Simulation summary

SiCl4/PtSi(011), Si-terminated, axes b < a < c
functional: rev-vdW-DF2
remark: this method missed its lab check on binding energies
free energy of adsorption with harmonic vibrational contributions at 200 °C and 10 Pa: 0.79 eV
free energy of adsorption with harmonic vibrational contributions at 300 °C and 10 Pa: 1.02 eV
free energy of adsorption with harmonic vibrational contributions at 400 °C and 10 Pa: 1.24 eV

bare Ru(0001), Cl atom (bonded to Al) of intact adsorbed AlCl3, coverage 0.99 per nm²
functional: RPBE ΔSCF on r²SCAN+rVV10 geometries
remark: its lab check passed, but had no case like this; at best metastable, as a reacted form is lower
binding energy of the Cl 2p3/2 photoemission line (zero at the Fermi level, calibrated using one measured line): 198.27 eV

a free-standing (010) film of 6 cation layers cut from polar orthorhombic (Pca21) HfO2, polar axis c, with 1 × (O replaced by 2 Cl) on each face per 26 Å² cell
functional: r²SCAN+rVV10
remark: not checked against measurements
cation interlayer relaxation Δd_1,2 vs. bulk (counted from the surface inward, top and bottom averaged): -0.5 %
cation interlayer relaxation Δd_2,3 vs. bulk (counted from the surface inward, top and bottom averaged): 0.2 %
cation interlayer relaxation Δd_3,4 vs. bulk (counted from the surface inward, top and bottom averaged): -0.2 %

O interstitial in 1:1:2 (In:Ga:Zn) amorphous In-Ga-Zn oxide, defect of charge -1, oxygen–indium bonds 2.14, 2.17 and 2.44 Å long
functional: DFT-r2SCAN
remark: a learned potential made the glass
net Bader charge of that oxygen atom: -0.95 e

amorphous gallium-zinc oxide (2:1 Ga:Zn), Ga atom (bonded to 4 O; 3.38 Å from the defect) at an O vacancy holding two H (charge 0; as two H on metals; the missing O was bonded to 3 Ga; nearest metals Ga at 1.6 Å, Ga at 2.2 Å, Ga at 3.1 Å, Zn at 3.2 Å and Ga at 3.3 Å)
functional: DFT-r2SCAN
remark: such values missed their lab check; a learned potential made the glass
⁷¹Ga quadrupole coupling C_Q (eQV_zz/h): -13.3 MHz
asymmetry parameter η of the electric field gradient tensor: 0.82

amorphous SiO2 slab with an areal density of 4.1 OH per nm², etch step (*O)2SiF2 + HCl(g) → (*O)SiClF2 + *OH (HCl breaking the Si-O back bond; once the site has reacted with 1 HF), starting geometry around one Si atom: Si-F bonds of 1.57 and 1.57 Å, Si-O bonds of 1.61 and 1.61 Å, in a cell of 1.45 nm²
functional: rev-vdW-DF2//r²SCAN+rVV10
remark: not checked against measurements; one patch of a glass that a learned potential made; one site of one small amorphous model; the surface is metastable, as it has a lower form
adsorption energy of the unreacted molecule (negative = exothermic): -0.48 eV
E(product) − E(separated reactants): -0.03 eV
energy of reaction at the most stable site found, referenced to the separated reactants: -0.13 eV

gas-phase ion-pair formation e⁻ + PCl2(OSiMe3) → PCl(OSiMe3)⁺ + Cl⁻ + e⁻
functional: r²SCAN-D4//ωB97X-D3(BJ)
remark: not checked against measurements
thermochemical reaction threshold ΔE(0 K): 7.10 eV

a-InGaZnO4 (cooling rate 270 K/ps), O atom (bonded to 2 In and 2 Zn; 3.25 Å from the defect) at interstitial H (charge -1; as H on metal; nearest metals Ga at 1.6 Å, Ga at 2.0 Å, In at 2.6 Å, Zn at 3.5 Å and Zn at 3.5 Å)
functional: DFT-r2SCAN
remark: not checked against measurements; a learned potential made the glass; usually not the lowest form at this charge; without the cell's charged background, about 0.2 eV higher per unit of positive charge; with the core hole its sign may differ
O 1s binding energy shift in the initial-state approximation, relative to the O mean in the pristine film: -0.06 eV
initial-state contribution to the O 1s binding energy shift, referenced to the same atom with no defect present: -0.04 eV